A neutral Zn-on-Cd antisite (next to 4 S) in Cd2Zn4S5Se (Cm) (36-atom cell, from the pure elements) was studied in PBEsol, where its E_f equals -0.45 eV.

a (11-20)-oriented hexagonal HfPdNiAl surface (P-6m2, #187) (4.1 Å slab) was studied in PBEsol, where its surface energy γ equals 2.01 J/m^2.

Within TM, the (11-20) surface of La3P2S (P-3m1) (10.5 Å film) is found to have an E_vac − E_F of 2.77 eV.

Within BEEF-vdW, Cd incorporated on the In sublattice (Cd_In) in Zr2InN MAX phase (1 in every 8 substituted) is found to have a D(E) averaged from about 0.4 eV below to about 0.4 eV above E_F of 0.412 states/eV per atom.